Simulation summary

compound & functional & max. atomic moment [Bohr magnetons] & μ$_{0M}$ [T] & FM stabilisation energy against the most favourable competing order [meV per magnetic atom] \\
\hline
mawsonite SnFe$_2$Cu$_6$S$_8$ & r2SCAN & 3.14 & 0.00 & -215 \\